Calculated properties

When Mg on In's site at the In core of the 30° Shockley partial in InP (F-43m) (Burgers vector 1/6⟨112⟩, line along ⟨110⟩, glide plane (111), core structure: glide set, with its core atoms paired along the line, one defect per 16.7 Å of line) is calculated with HSE06 on r2SCAN geometries (remark: not checked against measurements), the most stable charge state (at the core, Fermi level 65% of the way up the gap) is 1 e and the most stable charge state (in the bulk, Fermi level 65% of the way up the gap) is -1 e.
We ran HSE06 on r2SCAN geometries on C on N's site at the threading screw (c-type) dislocation in AlN (P63mc) (Burgers vector [0001], line along [0001], lowest core structure found, one defect per 10.0 Å of line) (remark: not checked against measurements) and found that its most stable charge state (at the core, Fermi level at mid-gap) is -1 e, its most stable charge state (in the bulk, Fermi level at mid-gap) is -1 e, its transition level above the bulk valence band (+2/+1, at the core) is 2.09 eV, its transition level above the bulk valence band (+1/-1, at the core) is 2.76 eV, its transition level above the bulk valence band (+1/0, in the bulk) is 0.68 eV and its transition level above the bulk valence band (0/-1, in the bulk) is 1.67 eV.
When nickel interstitial in amorphous La2O3 (EF − E_VBM = Eg/2) is calculated with DD-PBE0 on r2SCAN geometries (remark: not checked against measurements; a learned potential made the glass), the most stable charge state is 2 e.
When Pd dopant on the Si lattice site at the positive (interstitial) Frank partial in silicon (Si) (Fd-3m, #227) (Burgers vector 1/3⟨111⟩, line along ⟨110⟩, fault plane (111), core structure: 5/7 ring, with every atom fourfold, one defect per 15.4 Å of line) is calculated with HSE06 on r2SCAN geometries (remark: not checked against measurements), the most stable charge state (at the core, Fermi level at mid-gap) is 0.00 e, the most stable charge state (in the bulk, Fermi level at mid-gap) is 0.00 e, the transition level above the bulk valence band (+2/+1, in the bulk) is 0.07 eV, the transition level above the bulk valence band (+1/0, in the bulk) is 0.36 eV and the transition level above the bulk valence band (0/-1, in the bulk) is 0.87 eV.
When interstitial Li at the Ga core of the 60° perfect dislocation in gallium arsenide (GaAs) (F-43m, #216) (Burgers vector 1/2⟨110⟩, line along ⟨110⟩, glide plane (111), core structure: glide set, with a 5/7 ring and a single period, one defect per 16.0 Å of line) is calculated with HSE06 on r2SCAN geometries (remark: not checked against measurements), the most stable charge state (at the core, Fermi level at mid-gap) is 1 e and the most stable charge state (in the bulk, Fermi level at mid-gap) is 1 e.
We ran r2SCAN on a single Ge impurity in organosilicate low-k glass (SiCOH) with one methyl group for each three Si (EF − E_VBM = Eg/2) (remark: not checked against measurements; the glass is a bond-switching model; a higher charge may be more stable; no lower charge was tried) and found that its most stable charge state is 0.00 e.
We ran DD-PBE0 on r2SCAN geometries on an interstitial Pt in fluorinated silica glass (SiOF) containing 7% F (EF − E_VBM = Eg/2) (remark: not checked against measurements; the glass is a bond-switching model) and found that its most stable charge state is 1 e.
We ran r2SCAN on yttrium interstitial in amorphous AlN (EF − E_VBM = Eg/2) (remark: not checked against measurements; a learned potential made the glass) and found that its most stable charge state is 1 e.
When nickel interstitial at the Ga-core 30-degree Shockley partial in gallium phosphide (GaP) (F-43m, #216) (Burgers vector 1/6⟨112⟩, line along ⟨110⟩, glide plane (111), core structure: glide set, with its core atoms paired along the line, one defect per 15.4 Å of line) is calculated with HSE06 on r2SCAN geometries (remark: not checked against measurements), the most stable charge state (at the core, Fermi level at mid-gap) is 0.00 e, the most stable charge state (in the bulk, Fermi level at mid-gap) is 0.00 e, the transition level above the bulk valence band (+2/0, at the core) is 0.75 eV and the transition level above the bulk valence band (+1/0, in the bulk) is 0.70 eV.
When an extra Co atom in amorphous La2Hf2O7 (Fermi level at mid-gap) is calculated with r2SCAN (remark: not checked against measurements; a learned potential made the glass), the most stable charge state is 2 e.
When an extra Fe atom in amorphous Al2O3 (Fermi level at mid-gap) is calculated with r2SCAN (remark: not checked against measurements; a learned potential made the glass), the most stable charge state is 2 e.
We ran HSE06 on r2SCAN geometries on rhodium interstitial in amorphous ZrSiO4 (EF − E_VBM = Eg/2) (remark: not checked against measurements; a learned potential made the glass) and found that its most stable charge state is 1 e.